Compound, Case, Theory, Defect formation energy [eV]
NiAs-type nickel bismuthide, "neutral vacancy on the Ni sublattice (V_{Ni}), 32-atom cell, Ni-rich", PBEsol, 0.20